* monoclinic HfO2, O monovacancy next to a substitutional Al impurity at the Hf site, charge 0, spin 1/2, on the O site with 3 Hf at a mean 2.08 Å, about C1 symmetry, nucleus: O with 3 Hf at 2.05 to 2.13 Å, 4.51 Å from the atom with the most spin: HSE06 ¹⁷O HFC principal value A_ii (lowest in magnitude) -8.07 MHz, ¹⁷O principal hyperfine coupling constant (middle by magnitude) -8.40 MHz, oxygen-17 hyperfine interaction tensor eigenvalue farthest from zero -20.6 MHz, core-polarization contribution to the ¹⁷O isotropic hyperfine coupling constant 2.91 MHz
* α-quartz SiO2 (P3221), interstitial Fe, charge +2, spin 2, about C1 symmetry, nucleus: O with 2 Si at 1.64 to 1.66 Å, 2.46 Å from the atom with the most spin: HSE06 ¹⁷O HFC principal value A_ii (lowest in magnitude) -3.87 MHz, ¹⁷O principal hyperfine coupling constant (middle by magnitude) -4.00 MHz, oxygen-17 hyperfine interaction tensor eigenvalue farthest from zero -8.67 MHz, core-polarization contribution to the ¹⁷O isotropic hyperfine coupling constant 0.71 MHz
* InGaZnO4 (P2/m), In monovacancy next to a substitutional N impurity at the O site, Ga and Zn ordered in rows, charge 0, spin 1, on the In site with 6 O at a mean 2.19 Å and the O site with 1 Ga and 3 In at a mean 2.15 Å, about C1 symmetry, nucleus: O with 2 Ga at 1.87 to 2.19 Å and 2 Zn at 1.95 to 1.97 Å, 3.06 Å from the atom with the most spin: HSE06 ¹⁷O HFC principal value A_ii (lowest in magnitude) -3.96 MHz, ¹⁷O principal hyperfine coupling constant (middle by magnitude) -4.06 MHz, oxygen-17 hyperfine interaction tensor eigenvalue farthest from zero -9.24 MHz, core-polarization contribution to the ¹⁷O isotropic hyperfine coupling constant 1.26 MHz
* α-Al2O3 (R-3c), In on Al's site, charge -1, spin 1/2, about C3 symmetry, nucleus: O with 4 Al at 1.86 to 1.99 Å, 3.12 Å from the atom with the most spin, mean of 3 alike: HSE06 (remark: this charge is never the stable one) ¹⁷O HFC principal value A_ii (lowest in magnitude) -26.5 MHz, ¹⁷O principal hyperfine coupling constant (middle by magnitude) -26.6 MHz, oxygen-17 hyperfine interaction tensor eigenvalue farthest from zero -32.2 MHz, core-polarization contribution to the ¹⁷O isotropic hyperfine coupling constant 0.80 MHz